We ran r²SCAN+rVV10 on Rb2TeO4 in I4/mmm and found that its volume is 15.8 Å³ per atom.

We ran r²SCAN+rVV10 on InRbCs$_{2}$O$_{3}$ in C2/m and found that its volume is 23.5 Å³ per atom.